derived from strained cells' stresses (r²SCAN+rVV10) gives CsBiSb in C2/m (temperature: 600, bands: hse06, carriers: holes, doping: 19) a P-wave velocity VP of 2.1 km s⁻¹.
derived from strained cells' stresses (r²SCAN) predicts that CsSnAs in P6_3mc, hexagonal (temperature: 600, bands: hse06, carriers: holes, doping: 19) has a P-wave velocity VP of 3.1 km s⁻¹.